{"compound": "CaMg5Sc4", "space_group": "P4/mmm, #123", "system": "V_Sc^{×} (next to 8 Mg and 6 Sc), relative to the pure elements, supercell of 40 atoms", "method": "HSE", "remark": "doubtful: it includes the strain energy of another functional's geometry", "E_f [eV]": 1.56}
{"compound": "CoNiCuAl2", "space_group": "P3m1", "system": "neutral Cu vacancy, 30-atom cell, from the pure elements", "method": "r2SCAN-L", "E_f [eV]": 1.70}
{"compound": "Ga3Al2As3Sb2", "space_group": "Imm2, #44", "system": "As_i^{×}, relative to the pure elements, supercell of 30 atoms", "method": "r²SCAN", "E_f [eV]": 2.90}
{"compound": "Ti5Nb2Au", "space_group": "I4/mmm", "system": "neutral Ti vacancy (next to 8 Ti), 32-atom cell, from the pure elements", "method": "GGA-PBEsol", "E_f [eV]": 1.37}
{"compound": "Si4C3Ge", "space_group": "Pmc2_1, #26", "system": "V_Si^{×} (next to 3 C), relative to the pure elements, supercell of 32 atoms", "method": "r2SCAN+D3(BJ)", "E_f [eV]": 3.79}
{"compound": "Ca2PtAl3", "space_group": "R-3m, #166", "system": "C_i^{×}, relative to the pure elements, supercell of 24 atoms", "method": "r2SCAN+SOC", "E_f [eV]": 2.20}
{"compound": "HfTi3N", "space_group": "Pmn2_1, #31", "system": "V_N^{×}, relative to the pure elements, supercell of 30 atoms", "method": "PET-OMAD-S (machine-learned potential)", "E_f [eV]": 4.50}
{"compound": "Zr3N", "space_group": "R-3c", "system": "neutral N vacancy, 32-atom cell, N-rich", "method": "r2SCAN+rVV10", "E_f [eV]": 4.28}
{"compound": "ordered Ga0.25Al0.75N", "space_group": "Cc, #9", "system": "V_N^{×} (site 4 of 4), relative to the pure elements, supercell of 32 atoms", "method": "HSE", "remark": "doubtful: it includes the strain energy of another functional's geometry", "E_f [eV]": 5.32}
{"compound": "Ga3Al2PAs4", "space_group": "P1, #1", "system": "V_As^{×} (site 1 of 4), relative to the pure elements, supercell of 30 atoms", "method": "LDA", "remark": "doubtful: it includes the strain energy of another functional's geometry", "E_f [eV]": 3.95}
{"compound": "Ni2InSn", "space_group": "Pmm2, #25", "system": "V_Sn^{×} (site 2 of 3), relative to the pure elements, supercell of 24 atoms", "method": "MS1", "remark": "doubtful: it includes the strain energy of another functional's geometry", "E_f [eV]": 2.79}
{"compound": "Mo2Rh3Co3", "space_group": "P-6m2", "system": "neutral Mo vacancy (site 2 of 2), 24-atom cell, from the pure elements", "method": "PET-OMat-S (machine-learned potential)", "E_f [eV]": 2.50}